Calculated properties

| crystal | system | theory | remark | result |
|---|---|---|---|---|
| H atom transfer from adsorbed CH2N to the Si-terminated Mo5Si3(110) surface, leaving HCN* | - | optB88-vdW//rev-vdW-DF2 | not checked against measurements | reaction energy for separately adsorbed reactants and products 0.46 eV |
| Si44O66 model of amorphous SiOₓ with x = 1.5 | reaction Si-O + H2O → Si-OH + H-O of one molecule with one Si-O bond, minimum from a search over such bonds | r²SCAN+rVV10 | this method missed its lab check on reaction energies; the glass is a bond-switching model | reaction energy relative to the gas-phase molecule and the pristine glass (negative = exothermic) -0.45 eV |
| the reaction Ta(NH)F4* → TaF4* + NH* on N-terminated ε-TaN(10-11) | - | r²SCAN+rVV10//rev-vdW-DF2 | this method puts whole depositions too far uphill | reaction energy for separately adsorbed reactants and products -0.41 eV |
| dissociation of H from adsorbed SiHOC(CF3)(CHC(CF3)(O)), leaving SiOC(CF3)(CHC(CF3)(O))* with H* also adsorbed, at Ru(0001) | - | r²SCAN+rVV10//rev-vdW-DF2 | not checked against measurements | reaction energy for separately adsorbed reactants and products -0.37 eV |
| *SiIOH → *OH + *SiI on the Si-terminated (110) facet of Mo3Si | - | optB88-vdW//rev-vdW-DF2 | not checked against measurements | reaction energy for separately adsorbed reactants and products 0.33 eV |
| NH2/NH-terminated β-Si3N4(0001) (6.0 NH2/nm², 6.0 NH/nm²) | etch step (*N)2(*NH)GeF + HCl(g) → (*N)2GeClF···*NH2 (HCl adding across the Ge-N back bond (to *NH); Ge in place of the reacting Si atom), simulation cell of 1.50 nm² | HSE06-D3(BJ)//r²SCAN+rVV10 with a ωB97M-V cluster correction | not checked against measurements | energy of reaction (infinitely separated reactants to product) 0.01 eV |
| a-SiN:H ([H] = 20 at.%, cell composition Si44N62H26) | reaction Si-H + H2 → Si-H + H2 of one molecule with one Si-H bond, one representative 1.45 Å bond, attacked Si coordinated by 1 H and 3 N, leaving H by 1 Si | r²SCAN on r²SCAN+rVV10 geometries | the same calculation in r2SCAN+rVV10 missed its lab check on reaction energies; the glass is a bond-switching model; an exchange, so it measures only a rearrangement of the glass | reaction energy ΔE (from the isolated molecule and bare glass, byproduct released as gas, negative if favorable) 0.00 eV |
| reaction BC* → B* + C* on Al-terminated γ-TiAl(110) | - | r²SCAN+rVV10//rev-vdW-DF2 | not checked against measurements; the slab's lower magnetic state isn't used | reaction energy for separately adsorbed reactants and products 0.43 eV |
| W(110) (clean surface) | reaction [C4H10O3P]H* + Mo(NtBu)2(NMe2)2 → [C4H10O3P]Mo(NtBu)2(NMe2)* + HNMe2 (Mo(NtBu)2(NMe2)2 = bis(tert-butylimido)bis(dimethylamido)molybdenum) at a full inhibitor layer of butylphosphonic acid (bound by BuPO3H2 → PC4H10O3* + ½ H2; 5.4 per nm²), less one molecule per cell,, A = 1.48 nm² per cell | optB88-vdW//r²SCAN+rVV10 | not checked against measurements; a product has no bond to the surface, and might desorb; other bonds change too; the reference layer relaxed to a lower form | ΔE, separated reactants → separated products 0.05 eV |
| amorphous HfO2 with 6.7 OH per 100 Å² of surface | reaction APTES → Si(OEt)2(C3H8N)* + OEt* (with further changes of bonds; APTES = (3-aminopropyl)triethoxysilane), A = 1.19 nm² per cell | HSE06-D3(BJ)//r²SCAN+rVV10 | not checked against measurements; one patch of a glass that a learned potential made; other bonds change too | ΔE, separated reactants → adsorbed products -2.61 eV |
| the reaction SiBrI* → SiI* + Br* on Si-terminated C54-TiSi2(111) | - | RPBE//rev-vdW-DF2 | not checked against measurements | reaction energy for separately adsorbed reactants and products 0.05 eV |
| CHNH(ads) → CH(ads) + NH(ads) on Rh(111) | - | RPBE//rev-vdW-DF2 | not checked against measurements | reaction energy for separately adsorbed reactants and products -0.57 eV |
| loss of one H atom from adsorbed CH3CH to the Al/Co-terminated CoAl(110) surface, leaving CH3C* and H* | - | r²SCAN+rVV10//rev-vdW-DF2 | not checked against measurements; the slab's lower magnetic state isn't used | reaction energy for separately adsorbed reactants and products -0.79 eV |
| a-MgSiO3 | reaction Mg-O + H2O → Mg-OH + H-O of one molecule with one Mg-O bond, at one 3.04 Å bond picked as typical, with the attacked Mg bonded to 5 O, and the leaving O to 2 Si at angles of 77° and 149° to the bond | r²SCAN+rVV10 | this method missed its lab check on reaction energies; a learned potential made the glass; other bonds change too; the search is unsure in glasses with a metal; the attacked bond doesn't fully break; counted from a lower form of the glass | reaction energy relative to the gas-phase molecule and the pristine glass (negative = exothermic) 0.70 eV |
| α-quartz SiO2(0001) with 9.7 F per nm² | etch step (*O)2SiF2 + ClF3(g) → (*O)SiF3 + *OClF2 (ClF3 breaking the Si-O back bond), surface area of 1.44 nm² per cell | HSE06-D3(BJ)//r²SCAN+rVV10 | not checked against measurements; other bonds change too | product energy with respect to the separated reactants 0.72 eV |
| a-SrTiO3 | reaction Ti-O + H2O → Ti-OH + H-O of one molecule with one Ti-O bond, one site chosen for a low-lying TS, bond length 1.8 Å, attacked Ti neighbors: 5 O, leaving O neighbors: 1 Ti + 3 Sr, angles to the bond: 100°, 100°, 106° | r²SCAN on r²SCAN+rVV10 geometries | the same calculation in r2SCAN+rVV10 missed its lab check on reaction energies; a learned potential made the glass; other bonds change too; the search is unsure in glasses with a metal; the attacked bond doesn't fully break | reaction energy relative to the gas-phase molecule and the pristine glass (negative = exothermic) -0.57 eV |